{"formula": "NaBeGaCl4", "sg": "P21/m", "xc": "r²SCAN", "conduction-band effective mass [mₑ]": 1.40}
{"formula": "orthorhombic Li₈Sb₂Po", "sg": "Immm", "xc": "r²SCAN", "conduction-band effective mass [mₑ]": 0.39}
{"formula": "BaSrNi2O6", "sg": "P-6m2", "xc": "r2SCAN+U", "conduction-band effective mass [mₑ]": 2.00}
{"formula": "orthorhombic Sr₂BiAlSe₅", "sg": "Cmc2₁", "xc": "r2SCAN+rVV10", "conduction-band effective mass [mₑ]": 0.53}
{"formula": "tetragonal C₁₂H₃₆Cl₂MoP₄", "sg": "I-42m", "xc": "r2SCAN+rVV10", "conduction-band effective mass [mₑ]": 6.80}
{"formula": "Rb2PbCl4", "sg": "Pbam", "xc": "r2SCAN+rVV10", "conduction-band effective mass [mₑ]": 0.92}
{"formula": "orthorhombic AsPSe₃", "sg": "Ima2", "xc": "r2SCAN+rVV10", "conduction-band effective mass [mₑ]": 1.10}
{"formula": "BaSr2As2", "sg": "P-3m1", "xc": "r2SCAN+rVV10", "conduction-band effective mass [mₑ]": 0.75}
{"formula": "triclinic C₁₄H₁₂ClNO₃", "sg": "P-1", "xc": "r2SCAN+rVV10", "conduction-band effective mass [mₑ]": 5.40}
{"formula": "monoclinic Tl₃PaV₂S₆", "sg": "C2/m", "xc": "r²SCAN", "conduction-band effective mass [mₑ]": 0.78}
{"formula": "monoclinic AgBiO₂", "sg": "P2₁/m", "xc": "r2SCAN+rVV10", "conduction-band effective mass [mₑ]": 0.48}
{"formula": "BiMn2SnO6", "sg": "P1", "xc": "r2SCAN+U", "conduction-band effective mass [mₑ]": 5.00}
{"formula": "C16H18NO3P", "sg": "P-1", "xc": "r2SCAN+rVV10", "conduction-band effective mass [mₑ]": 8.30}
{"formula": "monoclinic Rb₂Ac₂ZrS₆", "sg": "C2/m", "xc": "r2SCAN+rVV10", "conduction-band effective mass [mₑ]": 0.90}
{"formula": "monoclinic NaAl₂O₂(PO₄)", "sg": "C2/c", "xc": "r²SCAN", "conduction-band effective mass [mₑ]": 0.48}
{"formula": "CaY2Te4", "sg": "Imma", "xc": "r2SCAN+rVV10", "conduction-band effective mass [mₑ]": 0.38}